ZrPd5 in F-43m, #216 by EAM (force field) → longitudinal wave speed cL in a polycrystal 4.868 km/s, polycrystalline shear wave velocity 2.119 km/s, Debye temperature (elastic) 279.6 K
Mn3Pt in Pm-3m, #221 by PET-OMat-S (machine-learned potential) (remark: not the ground state) → longitudinal wave speed cL in a polycrystal 5.309 km/s, polycrystalline shear wave velocity 2.745 km/s, Debye temperature (elastic) 388.2 K
Sr2PbGeO6 in Fm-3m, #225 by SevenNet-l3i5 (machine-learned potential) → longitudinal wave speed cL in a polycrystal 5.676 km/s, polycrystalline shear wave velocity 3.148 km/s, Debye temperature (elastic) 438.0 K
Se in Pm-3m, #221 by PET-MAD-S 1.6 (machine-learned potential) → longitudinal wave speed cL in a polycrystal 4.053 km/s, polycrystalline shear wave velocity 1.713 km/s, Debye temperature (elastic) 204.8 K; vs lab value: Se (amorphous): longitudinal speed of sound = 1.84 km/s (ultrasonic), transverse speed of sound = 0.96 km/s (290 K); Se (hexagonal, P3221): Debye temperature = 151.7 K (calorimetric, low-temperature limit, below 4 K)
CdHg3Te4 in P-43m by AM05 → longitudinal wave speed cL in a polycrystal 2.828 km/s, polycrystalline shear wave velocity 1.413 km/s, Debye temperature (elastic) 144.3 K
zinc blende HgTe by DFT (r2SCAN) → longitudinal wave speed cL in a polycrystal 2.756 km/s, polycrystalline shear wave velocity 1.335 km/s, Debye temperature (elastic) 135.9 K; vs lab value: longitudinal speed of sound = 2.76 km/s (298 K), Debye temperature = 141.5 K
Au3Ni in Pm-3m, #221, at the lattice parameters of Pt3Ni by SevenNet-0 (machine-learned potential) → longitudinal wave speed cL in a polycrystal 4.166 km/s, polycrystalline shear wave velocity 1.505 km/s, Debye temperature (elastic) 208.4 K
WRu3 in Pm-3m, #221 by MACE-MPA-0 (machine-learned potential) → longitudinal wave speed cL in a polycrystal 6.359 km/s, polycrystalline shear wave velocity 3.608 km/s, Debye temperature (elastic) 488.9 K
HfN in Fm-3m, #225, at the lattice parameters of InN by PET-OMAD-S (machine-learned potential) → longitudinal wave speed cL in a polycrystal 5.039 km/s, polycrystalline shear wave velocity 3.051 km/s, Debye temperature (elastic) 431.7 K; vs lab value: unstrained HfN (B1, Fm-3m): Debye temperature = 421 K (calorimetric, computed per mole of metal atoms only, low-temperature specific heat)
LaFeSe3 in Pm-3m, #221 by SevenNet-l3i5 (machine-learned potential) → longitudinal wave speed cL in a polycrystal 3.860 km/s, polycrystalline shear wave velocity 1.746 km/s, Debye temperature (elastic) 209.0 K
AlP in F-43m, #216, at the lattice parameters of AlAs by PET-MAD-S 1.6 (machine-learned potential) → longitudinal wave speed cL in a polycrystal 7.264 km/s, polycrystalline shear wave velocity 4.554 km/s, Debye temperature (elastic) 525.6 K; vs lab value: unstrained AlP (F-43m): Debye temperature = 687 K (300 K)
ZrAl2 in Fd-3m, #227 by DFT (PBE) (remark: doubtful: differences from other cells or methods may come from unequal k-meshes, smearings or other settings) → longitudinal wave speed cL in a polycrystal 7.222 km/s, polycrystalline shear wave velocity 4.499 km/s, Debye temperature (elastic) 565.8 K
Sc3BSn in Pm-3m, #221 by DFT (PBEsol) → longitudinal wave speed cL in a polycrystal 6.441 km/s, polycrystalline shear wave velocity 4.038 km/s, Debye temperature (elastic) 491.6 K
rock-salt YBi in Fm-3m by PET-OMat-S (machine-learned potential) → longitudinal wave speed cL in a polycrystal 3.330 km/s, polycrystalline shear wave velocity 1.838 km/s, Debye temperature (elastic) 192.4 K
In3P2As in C222_1, #20 by PET-OMat-S (machine-learned potential) → longitudinal wave speed cL in a polycrystal 4.396 km/s, polycrystalline shear wave velocity 2.477 km/s, Debye temperature (elastic) 271.9 K
bcc Ta by PET-OMat-S (machine-learned potential) → longitudinal wave speed cL in a polycrystal 3.764 km/s, polycrystalline shear wave velocity 1.446 km/s, Debye temperature (elastic) 185.4 K; vs lab value: longitudinal speed of sound = 4.16 km/s (300 K, Hill average of single-crystal elastic constants), transverse speed of sound = 2.031 km/s (298 K, quasi-isotropic), Debye temperature = 245 K (representative value)